When Zr2TiRh [P4/mmm] is calculated with PET-OMat-S (machine-learned potential), the volume per atom is 18.9 Å3/atom. We ran DFT-PBEsol on monoclinic Cd6TeS4Se [Cm] and found that its volume per atom is 26.6 Å3/atom.